Computed values

| Compound | Symmetry | Case | Method | Calculated minimum direct band gap [eV] |
|---|---|---|---|---|
| Cu3TeS3Cl | R3m | -0.8% biaxial strain in the (0001) plane | DFT-HSE06 | 1.968 |